- Au6Ga2Ge [C2/m]: r2SCAN meta-GGA Ge 4s orbital occupancy per atom 1.6, germanium 4s band centre (filled states only, Fermi level at zero) -8.39 eV, Ge 4p orbital occupancy per atom 2.8, germanium 4p band centre (filled states only, Fermi level at zero) -4.24 eV
- CaSc4O6 [Cmcm]: r2SCAN meta-GGA Sc 3d orbital occupancy per atom 1.5, scandium 3d band centre (filled states only, Fermi level at zero) -5.11 eV, O 2p orbital occupancy per atom 5.0, oxygen 2p band centre (filled states only, Fermi level at zero) -6.42 eV
- Cs2MgCd2Te4 [C2/m]: r2SCAN+rVV10 Cs 5p orbital occupancy per atom 6.0, barycentre of the filled part of the Cs 5p band referenced to the valence band edge Ev -8.63 eV, Cd 4d orbital occupancy per atom 10, barycentre of the filled part of the Cd 4d band referenced to the valence band edge Ev -8.37 eV, Te 5s orbital occupancy per atom 1.9, barycentre of the filled part of the Te 5s band referenced to the valence band edge Ev -10.34 eV
- ordered GaAl2O5 [Pnnm]: r2SCAN meta-GGA Ga 4s orbital occupancy per atom 0.5, barycentre of the filled part of the Ga 4s band referenced to the valence band edge Ev -5.84 eV, Ga 4p orbital occupancy per atom 0.8, barycentre of the filled part of the Ga 4p band referenced to the valence band edge Ev -3.54 eV, Al 3p orbital occupancy per atom 0.6, barycentre of the filled part of the Al 3p band referenced to the valence band edge Ev -3.43 eV
- SrLaFe2O6 [P21/m]: r2SCAN+U O 2p orbital occupancy per atom 5.1, oxygen 2p band centre (filled states only, Fermi level at zero) -3.12 eV
- K2Sb2Se5 [P-1]: r2SCAN+rVV10 K 3p orbital occupancy per atom 6.0, barycentre of the filled part of the K 3p band referenced to the valence band edge Ev -14.11 eV, Sb 5s orbital occupancy per atom 1.8, barycentre of the filled part of the Sb 5s band referenced to the valence band edge Ev -8.88 eV, Sb 5p orbital occupancy per atom 2.6, Se 4p orbital occupancy per atom 4.6
- KNaLi2(SO4)2 [P212121]: r2SCAN meta-GGA K 3p orbital occupancy per atom 6.0, barycentre of the filled part of the K 3p band referenced to the valence band edge Ev -11.03 eV, S 3p orbital occupancy per atom 1.2, barycentre of the filled part of the S 3p band referenced to the valence band edge Ev -5.95 eV, O 2p orbital occupancy per atom 5.0, barycentre of the filled part of the O 2p band referenced to the valence band edge Ev -2.63 eV
- ZrTa2N [P4/nmm]: r2SCAN meta-GGA Zr 4d orbital occupancy per atom 2.6, zirconium 4d band centre (filled states only, Fermi level at zero) -3.33 eV, Ta 5d orbital occupancy per atom 3.9, tantalum 5d band centre (filled states only, Fermi level at zero) -1.94 eV, N 2p orbital occupancy per atom 4.1, nitrogen 2p band centre (filled states only, Fermi level at zero) -5.37 eV
- La2NiO3F2 [Cccm]: r2SCAN+U O 2p orbital occupancy per atom 4.9, barycentre of the filled part of the O 2p band referenced to the valence band edge Ev -1.97 eV, F 2p orbital occupancy per atom 5.6, barycentre of the filled part of the F 2p band referenced to the valence band edge Ev -4.78 eV
- Ba3Al2Sn3 [Cmcm]: r2SCAN meta-GGA Sn 5p orbital occupancy per atom 3.5, tin 5p band centre (filled states only, Fermi level at zero) -2.11 eV
- PbLuCuSeS2 [Cmcm]: r2SCAN meta-GGA Cu 3d orbital occupancy per atom 9.7, barycentre of the filled part of the Cu 3d band referenced to the valence band edge Ev -2.07 eV, Se 4p orbital occupancy per atom 4.7, barycentre of the filled part of the Se 4p band referenced to the valence band edge Ev -3.01 eV, S 3p orbital occupancy per atom 4.8, barycentre of the filled part of the S 3p band referenced to the valence band edge Ev -3.01 eV
- Mn6O7F5 [P1]: r2SCAN+U Mn 3d orbital occupancy per atom 4.8, barycentre of the filled part of the Mn 3d band referenced to the valence band edge Ev -4.12 eV, O 2p orbital occupancy per atom 5.0, barycentre of the filled part of the O 2p band referenced to the valence band edge Ev -3.55 eV, F 2p orbital occupancy per atom 5.7, barycentre of the filled part of the F 2p band referenced to the valence band edge Ev -5.49 eV